At the BLYP level, anti-La2O3-type Mg3N2 (+1.5% biaxial strain in the (11-20) plane) shows a hole conductivity effective mass (directional harmonic mean) of 0.405 m₀, an energy relative to the unstrained structure of 3.044 meV per atom and a half-trace of the in-plane stress tensor (compression negative) of 2.666 GPa. According to GAM, monoclinic C12H8O2S [C2/c] (at 1 GPa) has a hole conductivity effective mass (directional harmonic mean) of 2.776 m₀. At the r2SCAN level, monoclinic C6H6S6 [P2_1/c] (at 1.5 GPa) shows a hole conductivity effective mass (directional harmonic mean) of 4.146 m₀. According to GLLB-SC, scheelite-type ZrGeO4 (-1.5% biaxial strain in the (001) plane) (remark: doubtful) has a hole conductivity effective mass (directional harmonic mean) of 1.767 m₀. At the r2SCAN level, A-type Y2O3 [P-3m1] shows a hole conductivity effective mass (directional harmonic mean) of 0.945 m₀. At the r2SCAN+SOC level, monoclinic C4H7BrINTe2 [Cc] (+2% uniaxial strain along [001], other dimensions held) (remark: doubtful: a control may not isolate what it is meant to, or may not be quite as described) shows a hole conductivity effective mass (directional harmonic mean) of 2.518 m₀. At the r2SCAN level, R-Nb2O5 [C2/m] (+1.2% uniaxial strain along [001]) shows a hole conductivity effective mass (directional harmonic mean) of 1.940 m₀, an energy relative to the unstrained structure of 1.059 meV per atom and a uniaxial stress (+ tensile, − compressive) of 2.243 GPa. According to PBEsol, tetragonal In1 O1 S2 Y1 [P4/nmm] has a hole conductivity effective mass (directional harmonic mean) of 0.671 m₀. According to HSE06+D3, rhombohedral C1 I1 N1 [R3m] (remark: doubtful) has a hole conductivity effective mass (directional harmonic mean) of 2.029 m₀. According to r2SCAN, NaLiZnTe2 [P3m1] (+1.5% biaxial strain in the (0001) plane) has a hole conductivity effective mass (directional harmonic mean) of 0.453 m₀, an energy relative to the unstrained structure of 2.491 meV per atom and a half-trace of the in-plane stress tensor (compression negative) of 1.018 GPa. According to HSE06+D3, C22H24S2 [P-1] (at 1.5 GPa) (remark: doubtful) has a hole conductivity effective mass (directional harmonic mean) of 2.416 m₀. According to rVV10, cubic Xe [Fm-3m] (remark: doubtful) has a hole conductivity effective mass (directional harmonic mean) of 1.137 m₀. At the TASK level, alpha-PbO (+2.25% shear strain between [100] and [001]) shows a hole conductivity effective mass (directional harmonic mean) of 2.779 m₀. At the PBEsol level, monoclinic ZrO2 (+3% shear strain between [010] and [100]) (remark: doubtful) shows a hole conductivity effective mass (directional harmonic mean) of 2.781 m₀. At the WC level, monoclinic Br5 Rb1 Zn2 [C2] (on the lattice of RbZn2I5) (remark: doubtful) shows a hole conductivity effective mass (directional harmonic mean) of 2.598 m₀. At the PBEsol level, orthorhombic Ba1 Ga4 O7 [Pmn2_1] (-1% biaxial strain in the (001) plane) shows a hole conductivity effective mass (directional harmonic mean) of 2.495 m₀, an energy relative to the unstrained structure of 0.955 meV per atom and a half-trace of the in-plane stress tensor (compression negative) of -0.834 GPa. At the r2SCAN level, rhombohedral Au1 Bi2 Cs3 K2 [R-3m] shows a hole conductivity effective mass (directional harmonic mean) of 0.885 m₀. At the rVV10 level, triclinic Ga1 S1 Se1 [P-1] (remark: doubtful) shows a hole conductivity effective mass (directional harmonic mean) of 1.234 m₀. At the PBEsol level, tetragonal Mg2 O6 Ti1 Zr1 [P4/mmm] (remark: doubtful) shows a hole conductivity effective mass (directional harmonic mean) of 1.644 m₀. At the LDA level, cubic Al1 Fe1 Mg1 Nb1 [F-43m] (remark: doubtful) shows a hole conductivity effective mass (directional harmonic mean) of 0.898 m₀. At the r2SCAN level, beta-Bi2O3 (+0.5% biaxial strain in the (001) plane) shows a hole conductivity effective mass (directional harmonic mean) of 2.221 m₀, an energy relative to the unstrained structure of 0.051 meV per atom and a half-trace of the in-plane stress tensor (compression negative) of 0.419 GPa. At the PBEsol level, rhombohedral Pb1 Te7 Zn6 [R3m] shows a hole conductivity effective mass (directional harmonic mean) of 0.313 m₀. According to LDA, Pb4CdSe3Te2 [R-3m] has a hole conductivity effective mass (directional harmonic mean) of 0.224 m₀. According to r2SCAN+rVV10, monoclinic S5 Se1 Sn2 Ti1 [Cm] (remark: doubtful) has a hole conductivity effective mass (directional harmonic mean) of 0.389 m₀. According to r2SCAN, tetragonal Cu2 Na1 Te4 V1 [P-42m] (remark: doubtful) has a hole conductivity effective mass (directional harmonic mean) of 0.498 m₀. According to rVV10, triclinic C28 F14 S2 [P-1] (remark: doubtful) has a hole conductivity effective mass (directional harmonic mean) of 8.876 m₀. At the r2SCAN+D3(BJ) level, orthorhombic C5H3Br2N [Fmm2] shows a hole conductivity effective mass (directional harmonic mean) of 1.335 m₀. At the PBEsol level, tetragonal Hg1 Mg1 O4 Zn2 [I-42m] (remark: doubtful: the gap is so narrow that the bands may be inverted) shows a hole conductivity effective mass (directional harmonic mean) of 0.270 m₀. According to r2SCAN, rhombohedral Ni1 Pt1 Si2 Zr2 [R3m] has a hole conductivity effective mass (directional harmonic mean) of 0.766 m₀, a G_VRH of 76.65 GPa, a polycrystalline Young's modulus (Hill) of 198.3 GPa, a stiffness matrix element C11 of 260.6 GPa and a stiffness matrix element C12 of 112.5 GPa. According to HSE06+D3(BJ), orthorhombic C3H5N3O8 [Cmc2_1] (at 8 GPa) (remark: doubtful) has a hole conductivity effective mass (directional harmonic mean) of 3.748 m₀. At the HSE06+D3 level, cubic C1 O2 [Pa-3] (at 1 GPa) (remark: doubtful) shows a hole conductivity effective mass (directional harmonic mean) of 4.285 m₀. At the rVV10 level, trigonal Br6 Ca6 O2 S1 [P-31m] shows a hole conductivity effective mass (directional harmonic mean) of 0.965 m₀, a G_VRH of 13.11 GPa, a polycrystalline Young's modulus (Hill) of 34.26 GPa, a stiffness matrix element C11 of 66.62 GPa and a stiffness matrix element C12 of 28.12 GPa.